According to PBE+D3, ordered In0.5Ga0.25Al0.25Sb [Cm, no. 8] has a lowest Γ-point phonon frequency excluding acoustic modes (imaginary reported as negative) of 37.25 cm-1.
According to MACE-MPA-0 (machine-learned potential), Ga2AlSb3 [Imm2] has a lowest Γ-point phonon frequency excluding acoustic modes (imaginary reported as negative) of 59.43 cm-1.
According to PBE, SnTiSr2O6 [I4/m, no. 87] has a lowest Γ-point phonon frequency excluding acoustic modes (imaginary reported as negative) of -41.50 cm-1, an ε∞ (isotropic average) of 5.000, a polarization-averaged long-wavelength refractive index of 2.236 and a birefringence Δn (ne − no) of 0.017.
According to PBEsol, CuNiSn [I4/mmm] has a lowest Γ-point phonon frequency excluding acoustic modes (imaginary reported as negative) of 106.8 cm-1.
At the PET-OMat-S (machine-learned potential) level, a freestanding sheet of TiSSe (both in-plane lattice constants changed by +2%) shows a lowest Γ-point phonon frequency excluding acoustic modes (imaginary reported as negative) of 46.37 cm-1.
According to PET-OMAD-S (machine-learned potential), Be3ZnS2Se2 [I4/mmm] has a lowest Γ-point phonon frequency excluding acoustic modes (imaginary reported as negative) of -330.0 cm-1.
According to PBEsol, CuPt-ordered In0.5Ga0.5As [R3m, no. 160] (under biaxial strain of +2% in the (0001) plane, other dimensions fixed) has a lowest Γ-point phonon frequency excluding acoustic modes (imaginary reported as negative) of 49.20 cm-1.
According to MACE-MPA-0 (machine-learned potential), ordered TiSi0.625Ge0.375 [Pm, no. 6] has a lowest Γ-point phonon frequency excluding acoustic modes (imaginary reported as negative) of 83.19 cm-1.
At the PBE level, rutile SnO2 [P42/mnm] (+0.75% uniaxial strain along [100]) shows a lowest Γ-point phonon frequency excluding acoustic modes (imaginary reported as negative) of 111.9 cm-1.
At the PBE+D3(BJ) level, wurtzite aluminum arsenide [P63mc, no. 186] shows a lowest Γ-point phonon frequency excluding acoustic modes (imaginary reported as negative) of 66.83 cm-1.
At the PBEsol level, YScSi2O7 [C2] (+1.2% biaxial strain in the (001) plane) shows a lowest Γ-point phonon frequency excluding acoustic modes (imaginary reported as negative) of 120.9 cm-1, an ε∞ (isotropic average) of 3.467 and a polarization-averaged long-wavelength refractive index of 1.862.
According to PBE+D4, cubic strontium fluoride [Fm-3m, no. 225] (under 4 GPa) has a lowest Γ-point phonon frequency excluding acoustic modes (imaginary reported as negative) of 235.6 cm-1 and an ε∞ (isotropic average) of 2.265. As measured, SrF2 (fluorite, Fm-3m) at ambient pressure has an electronic permittivity of 2.07 (80 K).
At the PBEsol level, InGaPSb [R3m] shows a lowest Γ-point phonon frequency excluding acoustic modes (imaginary reported as negative) of 29.59 cm-1.
At the PET-MAD-S 1.6 (machine-learned potential) level, ordered Ge0.5Sn0.5O2 [P21/c, no. 14] (under biaxial strain of +1.6% in the (001) plane, other dimensions fixed) shows a lowest Γ-point phonon frequency excluding acoustic modes (imaginary reported as negative) of 137.7 cm-1.
At the PBE level, MgTe3 [P-421m, no. 113] shows a lowest Γ-point phonon frequency excluding acoustic modes (imaginary reported as negative) of 31.55 cm-1.
According to vdW-DF2, epsilon-TiH2 [I4/mmm] (+1.6% biaxial strain in the (001) plane) has a lowest Γ-point phonon frequency excluding acoustic modes (imaginary reported as negative) of 947.3 cm-1.
At the PET-MAD-S 1.6 (machine-learned potential) level, zincblende zinc sulfide (uniaxially strained by +1% along [111]) shows a lowest Γ-point phonon frequency excluding acoustic modes (imaginary reported as negative) of 272.7 cm-1.
According to SevenNet-0 (machine-learned potential), TiRu2Al [P4/mmm] has a lowest Γ-point phonon frequency excluding acoustic modes (imaginary reported as negative) of 102.5 cm-1.
At the PET-MAD-S 1.6 (machine-learned potential) level, V3TaSi3Ge [Pmm2, no. 25] shows a lowest Γ-point phonon frequency excluding acoustic modes (imaginary reported as negative) of -130.1 cm-1.
At the SevenNet-l3i5 (machine-learned potential) level, TaSn2GeO8 [Pmm2, no. 25] shows a lowest Γ-point phonon frequency excluding acoustic modes (imaginary reported as negative) of -68.85 cm-1.
According to MACE-MPA-0+D3(BJ) (machine-learned potential), Cu3AgO2 [R-3m, no. 166] has a lowest Γ-point phonon frequency excluding acoustic modes (imaginary reported as negative) of 46.19 cm-1.
According to PET-OMat-S (machine-learned potential), cobalt blue (CoAl2O4) (under biaxial strain of +3.6% in the (001) plane, other dimensions fixed) has a lowest Γ-point phonon frequency excluding acoustic modes (imaginary reported as negative) of 171.8 cm-1.
At the LDA level, CuAu-ordered In0.5Ga0.5Sb shows a lowest Γ-point phonon frequency excluding acoustic modes (imaginary reported as negative) of 41.83 cm-1.
According to PBEsol, defect chalcopyrite zinc gallium selenide (under biaxial strain of +2% in the (001) plane) has a lowest Γ-point phonon frequency excluding acoustic modes (imaginary reported as negative) of 76.89 cm-1, an ε∞ (isotropic average) of 7.918 and a polarization-averaged long-wavelength refractive index of 2.814.
According to CHGNet 0.3.0 (machine-learned potential), WGe2 (tungsten digermanide) [I4/mmm, no. 139] (under biaxial strain of -0.5% in the (100) plane) has a lowest Γ-point phonon frequency excluding acoustic modes (imaginary reported as negative) of 70.51 cm-1.
At the SevenNet-l3i5 (machine-learned potential) level, WO3 [Pm-3m] (-4.5% uniaxial strain along [001], other dimensions held) shows a lowest Γ-point phonon frequency excluding acoustic modes (imaginary reported as negative) of -216.4 cm-1.
At the PBE level, Li2F [P-3m1] shows a lowest Γ-point phonon frequency excluding acoustic modes (imaginary reported as negative) of 192.3 cm-1.
At the PBE level, Cd2Hg2SeTe3 [Cm] shows a lowest Γ-point phonon frequency excluding acoustic modes (imaginary reported as negative) of 19.75 cm-1.
According to r2SCAN, BeNaSb [P63/mmc, no. 194] (under biaxial strain of -2.4% in the (0001) plane, other dimensions fixed) has a lowest Γ-point phonon frequency excluding acoustic modes (imaginary reported as negative) of 52.04 cm-1.
According to PBE, BaB6 (barium hexaboride) [Pm-3m, no. 221] has a lowest Γ-point phonon frequency excluding acoustic modes (imaginary reported as negative) of 182.5 cm-1.
At the GFN1-xTB (tight binding) level, ordered Si0.5Ge0.5 [P63/mmc, no. 194] shows a lowest Γ-point phonon frequency excluding acoustic modes (imaginary reported as negative) of 63.79 cm-1.
At the PBE+D3(BJ) level, TiCl4 (titanium tetrachloride) [P2/c, no. 13] shows a lowest Γ-point phonon frequency excluding acoustic modes (imaginary reported as negative) of 46.33 cm-1, an ε∞ (isotropic average) of 3.981 and a polarization-averaged long-wavelength refractive index of 1.995.